Calculated properties

Task: estimate the r2SCAN meta-GGA result for CaPdTeO6 (P-31c).
Answer: mean atomic volume 12.9 Å3/atom